With r2SCAN+rVV10, we obtain for Cl-covered Ge(100) at 9.4 Cl atoms/nm², starting from the clean p(2×2) buckled-dimer surface (1.28 nm² cell) (remark: a rebuilt layer, which a real surface needn't reach; from a provisional projection) a mean ICOHP of the intact Ge–Ge back bonds before modification, for surface Ge bonded to 1 Cl of the added atoms of -4.99 eV and a ⟨ICOHP⟩ of intact Ge–Ge backbonds, after modification, surface Ge with 1 added Cl of -4.96 eV.